Computed values

monoclinic HfO2, lanthanum on the hafnium site neighboring zirconium on the hafnium site, charge 0, spin 1/2, about C1 symmetry, nucleus: Hf with 7 O at 2.03 to 2.22 Å, 3.12 Å from the atom with the most spin
functional: PBEsol on HSE06 geometries
remark: the isotropic part lacks core polarization
¹⁷⁷Hf Fermi contact hyperfine interaction: -6.73 MHz
¹⁷⁷Hf dipolar HFC A_dip (A∥ = A_iso + 2A_dip): -0.24 MHz